Simulation summary

ωB97M-V/C-PCM//B3LYP-D4 run on Si–O bond-breaking reaction of water with SiF3-OSi(OH)3 (a cluster mimicking SiO2) promoted by F⁻(aq), microsolvated by 3 extra waters, 1 mol/L etchant, associative route, not the most favorable path found (remark: this method missed its lab check; the vibrations don't confirm a saddle) finished: overall free-energy barrier ΔG‡ (25 °C, largest climb from the reactants or any earlier minimum) = 43.3 kJ/mol
r²SCAN with half a core hole run on amorphous phase of In-Ga-Zn-O with 2:1:3 cation stoichiometry, O atom (neighbours Ga at 1.86 Å (which has 4 O), Zn at 1.98 Å (4 O), Zn at 2.06 Å (4 O), In at 2.25 Å (6 O)), defect-free quenched configuration #6, spectral broadening 1 eV, measured ZnO peak used as the energy calibration standard (remark: not checked against measurements; a learned potential made the glass) finished: O K-edge absorption intensity at the top of peak 1 of 2 (as a cross section) = 1.18 Mb, O K-edge XANES peak height (absolute cross section, 2nd of 2 peaks) = 1.14 Mb
HSE06 hybrid DFT run on interstitial H near the a-HfO2/a-Al2O3 interface, 5.8 Å inside a-HfO2 from interface 1, coordinated by 1 O (q = +1) or 3 Hf (q = -1) (remark: one site in one model; a metastable level; the H stays a proton, with its electrons on the stack's own atoms; this method missed its lab check) finished: thermodynamic transition level ε(+1/0) relative to the valence band maximum of amorphous HfO2 = 4.86 eV, E_CBM(a-HfO2) − ε(+1/0) = 0.69 eV, thermodynamic transition level ε(+1/0) relative to the valence band maximum of amorphous Al2O3 = 5.04 eV, E_CBM(a-Al2O3) − ε(+1/0) = 0.40 eV
LC-ωPBE-D3(BJ)/SMD//B3LYP-D4 with no outer waters run on aqueous conversion of [Co(C2O4)(OH)(H2O)3] (octahedral, singlet, ligand bound by 2 carboxyl O) to [Co(C2O4)(OH)(H2O)3] (octahedral, quintet, ligand bound by 2 carboxyl O), ligand, in any protonation state: oxalate (remark: not checked against measurements) finished: standard Gibbs free energy change at 25 °C = 28.1 kJ/mol
rev-vdW-DF2 run on H2 adsorbed on bare Pd(111), coverage 0.95 per nm², intact (remark: the same calculation in r2SCAN+rVV10 missed its lab check; at best metastable, as a reacted form is lower in r2SCAN+rVV10) finished: E_ads (negative for stable adsorption) = -0.25 eV
PBEsol (partly with r²SCAN force constants) + T-matrix run on bixbyite In2O3 (#206), Zn interstitial defect, q = +2 (remark: not checked against measurements; the defect's scattering is probably a little low; a charged defect's resonance can depend on the cell's size) finished: lowest resonant phonon-scattering frequency, sharp or broad, from the scattering phase shifts = 2.0 THz
r²SCAN+rVV10 run on layered hexagonal (held flat) Al0.67Sc0.33N with Zn on 4.17% of the cation sites and Hf on 4.17% of the cation sites, stress-free, one quasi-random Al28Sc16Hf2Zn2N48 cell (remark: not checked against measurements) finished: a lattice parameter = 3.452 Å, unit-cell dimension along the c axis = 4.326 Å
r²SCAN on r²SCAN+rVV10 geometries run on amorphous-phase GeSe2, one triplet O2 molecule, at the migration bottleneck of one glass model, centred 2.47 Å from the nearest atom before gas insertion, tightest contact 3.01 Å from guest O to host Se (remark: not checked against measurements; a learned potential made the glass; the search can miss sites where the gas takes an electron or reacts; the top is approximate, as no saddle converged) finished: E_a for permeation (highest transition state on the easiest route through the glass vs. the free gas) = 0.60 eV, diffusion barrier (highest point on the lowest-barrier path through the glass, relative to the lowest-energy site) = 0.68 eV
LDA + Kubo-Greenwood on PBEsol geometries run on amorphous solid Ta45Ti30N25, melt-and-quench structure, atoms held fixed (remark: the same calculation in r2SCAN missed its lab check on glasses; a learned potential made the glass) finished: ρ_0 = 176 micro-ohm cm
HSE06 hybrid DFT run on interstitial In near the a-HfO2/a-In3GaZn2O8 interface, 0.7 Å into the amorphous In3GaZn2O8 from interface 1, bonded to 5 O at charge +3, bonded to 1 Hf + 3 O + 1 Zn at charge +1, Fermi level at the VBM of amorphous In3GaZn2O8, against tetragonal In (remark: one site in one model; a hybrid's energy for a metal is a doubtful reference; not checked against measurements) finished: formation energy of the +3 charge state = -5.36 eV, formation energy of the +2 charge state = -2.55 eV, formation energy of the +1 charge state = -0.75 eV
TASK on r²SCAN geometries run on AlSb (F-43m) with C on 6.25% of the Sb sites (1.1×10²¹ cm⁻³), periodic array of neutral dopants, at the undoped r2SCAN+rVV10 lattice, no spin-orbit coupling (remark: not checked against measurements) finished: shift of the valence band maximum on doping, referenced to the host atomic cores = 0.114 eV, spectral weight retained by the valence band edge = 91 %, C character at the top of the valence band = 1.6 %, E_C(doped) − E_C(undoped) with the host cores aligned = -0.053 eV, unfolded spectral weight of the conduction band minimum = 81 %, carbon character of the conduction band edge = 2.7 %
r2SCAN meta-GGA run on 4H-SiC, Cl dopant on a C site, 4H host, defect of charge +1 at the C site having 4 Si atoms between 1.88 and 1.90 Å away (remark: such values missed their lab check; the ground state's spin is unsure) finished: ΔE_B(C 1s) relative to the perfect crystal (initial state, mean of 3 atoms 3.1 Å from the defect centre, 3rd highest value among 3 kinds of site there) = 0.32 eV, mean initial-state C 1s binding energy shift from the pristine crystal for 5 atoms at 3.1 Å from the defect centre, 2nd highest in value of 3 inequivalent sets there = 0.73 eV, C 1s E_B(defective) − E_B(pristine), initial state only, 4-atom average for the highest-valued of 3 kinds of site at 3.1 Å from the defect centre = 0.79 eV
r²SCAN-D4/SMD//B3LYP-D4 with 12 explicit outer waters run on aqueous half-reaction [Ce(C5H7O2)(H2O)6]³⁺ + e⁻ → [Ce(C5H7O2)(H2O)6]²⁺, ligand, in any protonation state: acetylacetonate (remark: the method's mean absolute error on like measurements is 0.30 V; Ce's f orbital was held fixed, which can move it by several kJ/mol) finished: standard half-cell reduction potential versus SHE = 0.70 V
GGA-PBEsol run on diffusion of palladium in bulk copper (remark: the same calculation in r2SCAN missed its lab check) finished: E_a (diffusion, incl. any defect formation) = 2.20 eV
HSE06 ΔSCF run on a-Al2O3-coated a-In3GaZn2O8, added Al atom (bonded to 6 O at 1.84 to 2.23 Å; 6.5 Å into the amorphous In3GaZn2O8 from the interface) at Al on In's site with added H (charge +1; 6.9 Å into the amorphous In3GaZn2O8 from the interface) in a stack (remark: atoms' shifts narrowly missed their lab check; one small model of the interface; includes this model's interface dipole) finished: XPS binding energy of Al 2p from the valence-band edge of amorphous In3GaZn2O8, with single-line calibration to experiment = 72.08 eV
optB86b-vdW on r²SCAN geometries run on IrO2 (#136), vacancy-mediated Bi diffusion, Ir-site substitutional–vacancy pair, vacancy also on the Ir site (remark: not checked against measurements; activation energies built on it missed their lab check) finished: diffusion barrier along [001] = 4.70 eV, upper bound on the 3D migration barrier = 4.70 eV, energy of the highest solute–vacancy exchange transition state above the lowest-energy solute–vacancy pair = 2.86 eV
r²SCAN with semicore states run on amorphous InZnO_x (In/Zn = 1/5), O atom (bonded to 2 In and 2 Zn at 1.98 to 2.21 Å), no defects, quench #5 (remark: such values missed their lab check; a learned potential made the glass) finished: C_Q (e²qQ/h) of ¹⁷O = 1.82 MHz
LAK ΔSCF on r²SCAN geometries run on amorphous InGaO_x (In/Ga = 1/5), O atom (neighbours Ga at 1.82 Å (which has 4 O), Ga at 1.86 Å (4 O), In at 2.23 Å (6 O)), no defects, quench #3 (remark: not checked against measurements; a learned potential made the glass) finished: O 1s binding energy relative to the average for oxygen in the defect-free film = 0.12 eV
r²SCAN on HSE06 geometries run on rutile SnO2 (P42/mnm), In on Sn's site next to Nb on Sn's site, charge +1, spin 1/2, about Cs symmetry, nucleus: Sn with 6 O at 2.05 to 2.11 Å, 4.9 Å from the atom with the most spin, mean of 2 alike finished: local spin population from Voronoi analysis = 0.000 electrons
LDA + Kubo-Greenwood on PBEsol geometries run on amorphous solid Ti60C15N25, melt-and-quench structure, atoms held fixed (remark: the same calculation in r2SCAN missed its lab check on glasses; some light atoms bonded to each other; not fully relaxed; a learned potential made the glass) finished: ρ_0 = 216 micro-ohm cm
r²SCAN molecular dynamics run on clean (110)-oriented tungsten surface, one impact of a neutral 25 eV Ne atom, normal incidence, aimed 0.1 Å from the topmost W atom, impact parameters 0.10 Å to top-layer W and 1.48 Å to W lying 2.1 Å below the top, slab temperature 0 K, depth measured from the topmost host atom (negative above it) (remark: one trajectory, not a mean) finished: distance from the projectile to the nearest atom at 0.8 fs = 3.77 Å, distance from the projectile to the nearest atom at 5 fs = 3.12 Å, distance from the projectile to the nearest atom at 9.3 fs = 2.47 Å, distance from the projectile to the nearest atom at 13.5 fs = 1.83 Å, distance from the projectile to the nearest atom at 19.1 fs = 1.30 Å, distance from the projectile to the nearest atom at 21.7 fs = 1.50 Å
HSE06 (partly with r²SCAN force constants) + T-matrix run on zinc-blende InP (#216), Au interstitial defect, q = +1 (remark: not checked against measurements; the defect's scattering is probably a little low; a charged defect's resonance can depend on the cell's size; rough, as an atom is too loosely held to be harmonic) finished: lowest resonant phonon-scattering frequency, sharp or broad, from the scattering phase shifts = 0.88 THz
HSE06-D3(BJ)//r²SCAN+rVV10 run on bare GaAs(110), etch step (*As)2(*AsH)GaF → the surface without it + GaF(g) (GaF leaving; once the site has reacted with 1 HF), 1.35 nm² cell (remark: a structure isn't fully relaxed; it's only for a move to another site; its electronic state is in doubt; its k-points omit Γ, so the gap may be too wide; the saddle may be that of another motion) finished: calculated thin-slab band gap including surface states at the transition state = 0.42 eV
rev-vdW-DF2 run on surface dissociation step SiIN(CH3)2* + * → SiN(CH3)2* + I* on Si/Ti-terminated Ti5Si3(0001) (remark: this method missed its lab check; the program warned about an electronic state) finished: activation energy (E_a) relative to the adsorbed reactant state = 0.96 eV